V₂Ru (space group P3̄m1, No. 164) by RPA@r2SCAN -> formation energy -0.34 eV/atom
NbWV₂Ge₂ (space group P4mm, No. 99) by SCAN -> formation energy -0.28 eV/atom